DFT results

Calculations on a free-standing (100) film of 6 cation layers cut from non-polar orthorhombic (Pbcn) Hf0.5Zr0.5O2 (indexed on a 4.9 × 5.7 × 5.2 Å cell, Hf and Zr in alternate planes, at +1.5% biaxial strain, bare) with r2SCAN on r2SCAN+rVV10 geometries (remark: not checked against measurements) yield a surface energy per unit area (mean of both faces, relative to the equally strained crystal) of 1.9 J/m², an E_rel (ref. bulk m-phase, P21/c, at zero strain) of 714.6 meV per cation, an energy of the corresponding bulk at the same strain with respect to unstrained monoclinic (P21/c) bulk of 110.1 meV per cation and an absolute difference in E_vac between the top and bottom surfaces of 0.00 eV.
With r2SCAN+rVV10, we obtain for an unsupported (100) nanosheet comprising 2 cationic layers of antipolar Pbca-HfO2 (indexed with a = 10.0 Å, b = 5.2 Å, c = 5.0 Å, no adsorbates) (remark: not checked against measurements) a surface energy per unit area (mean of both faces) of 2.2 J/m², a ΔE_tot w.r.t. the bulk P21/c phase of 1820.0 meV per cation, a bulk energy of the parent phase with respect to monoclinic P21/c bulk of 24.0 meV per cation and an absolute difference in E_vac between the top and bottom surfaces of 0.00 eV.
Calculations on an unsupported (210) nanosheet comprising 7 cationic layers of antipolar Pbca-ZrO2 (indexed with a = 10.1 Å, b = 5.3 Å, c = 5.1 Å, no adsorbates) with r2SCAN on r2SCAN+rVV10 geometries (remark: not checked against measurements) yield a surface energy per unit area (mean of both faces) of 1.7 J/m², a ΔE_tot w.r.t. the bulk P21/c phase of 605.1 meV per cation, a bulk energy of the parent phase with respect to monoclinic P21/c bulk of 39.8 meV per cation and an absolute difference in E_vac between the top and bottom surfaces of 0.13 eV.